Computed values

the gas-phase reaction Rh(Me-amd)(CO)2 + H2 → RhH(CO)2 + HMe-amd, Me-amd: N,N'-dimethylacetamidinato / transition-state theory on r2SCAN-D4//PBE0-D3(BJ) (remark: not checked against measurements; the saddle lies below the separated products; a lower saddle may have been missed; oxidative addition wasn't searched) / log10 of the pseudo-first-order rate coefficient (s⁻¹) at 300 °C under 100 Pa of the co-reactant -2.5 / log10 of the pseudo-first-order rate coefficient (s⁻¹) at 400 °C under 100 Pa of the co-reactant -1.5